polar orthorhombic (Pca21) ZrO2 with Gd on 18.8% of the cation sites and compensating vacancies on 4.69% of the O sites, stress-free, one quasi-random Zr26Gd6O61 cell
functional: r2SCAN+rVV10
remark: the polar phase is strongly distorted; a more distorted form of the stress-free polar phase is lower
volume per cation site: 34.97 Å³
mean polar displacement of the anions from their fluorite sites: 0.189 Å

polar orthorhombic (Pca21) HfO2 with Y on 3.12% of the cation sites and Nb on 3.12% of the cation sites, stress-free, one quasi-random Hf30YNbO64 cell, lowest unconstrained path found for polarization reversal in 32 formula units
functional: r2SCAN+rVV10
volume per cation site (at the transition state): 32.98 Å³
computed band gap (at the transition state): 3.58 eV

antipolar orthorhombic (Pbca) Hf0.5Zr0.5O2 with Bi on 12.5% of the cation sites and compensating vacancies on 3.12% of the O sites, stress-free, one quasi-random Hf14Zr14Bi4O62 cell
functional: r2SCAN+rVV10
volume per cation site: 34.34 Å³

polar orthorhombic (Pca21) Hf0.5Zr0.5O2 with La on 6.25% of the cation sites, Y on 6.25% of the cation sites and compensating vacancies on 3.12% of the O sites, stress-free, one quasi-random Hf14Zr14La2Y2O62 cell
functional: r2SCAN+rVV10
volume per cation site: 34.59 Å³
mean polar displacement of the anions from their fluorite sites: 0.232 Å